Calculated properties

We ran HSE06 hybrid DFT on the B_i^0 defect in TiMo2Al2 in P4/mbm (30-atom host supercell, chemical potentials taken from the elemental phases) (remark: doubtful: it includes the strain energy of another functional's geometry) and found that its E_form is 0.35 eV. When the Mg_Sn defect in Pt2Zn3Sn2 in P63/mmc (substituted fraction x = 1/12) is calculated with DFT (PBEsol), the substitution energy E_sub is -0.22 eV. We ran r2SCAN meta-GGA on a (010)-oriented surface of Co6GaAl5 in Cmmm (12.0-Å-thick slab) and found that its calculated E_g is 0.00 eV. When a (100) film of Ni2InSn2 (about 9 Å thick ({100} on the underlying tetragonal axes)) is calculated with r2SCAN meta-GGA, the electron work function is 4.45 eV. When the Y_In^0 defect in Y3PdAuAgIn3 in P3 (27-atom simulation cell) is calculated with r²SCAN+D3(BJ)-ATM+SOC, the near-Fermi-level density of states (DOS, window half-width ≈ 0.4 eV) is 0.463 states/eV per atom. We ran AM05 on BaPd6Ge4 in P-6m2 and found that its near-Fermi-level density of states (DOS, window half-width ≈ 0.4 eV) is 0.442 states/eV per atom. We ran OFR2 on Sc4ZrN4 in I4/m and found that its near-Fermi-level density of states (DOS, window half-width ≈ 0.4 eV) is 0.344 states/eV per atom. We ran WC on a (110)-oriented surface of HfPd4Zn5 in P4/mmm (8.7-Å-thick slab) and found that its electron work function is 4.35 eV. When ordered WS1.5Te0.5 in Cm is calculated with HSE06+D3(BJ) (remark: doubtful: it includes the strain energy of another functional's geometry), the ΔH_f is -0.75 eV per atom. When a (010)-oriented surface of ScInZnSe3 in P21/m (7.8-Å-thick slab) is calculated with HSE06 hybrid DFT, the calculated minimum direct band gap is 2.092 eV. We ran DFT (PBEsol) on a (010)-oriented surface of Ca2Ir2InSn3 in Cm (8.7-Å-thick slab) and found that its electron work function is 4.00 eV. We ran r2SCAN meta-GGA on SrMg4AgZn2 in R-3m and found that its near-Fermi-level density of states (DOS, window half-width ≈ 0.4 eV) is 0.389 states/eV per atom.